Crystal, System, Method, Remark, Ground-state Bader charge of Si [e], "Bader charge on core-ionised Si, counting the hole's positive charge [e]", max–min spread in initial-state Si 2p3/2 chemical shifts among like atoms [eV]
(101) surface of α-cristobalite SiO2 bearing 2.4 trimethylsiloxy and 2.4 OH groups per square nanometer, surface Si atom (bonded to O and 3 C; 1.4 Å below the surface's top heavy atom; one of 4 alike), r²SCAN on r²SCAN+rVV10 geometries, one of several forms of this termination, 2.90, 2.16, 0.16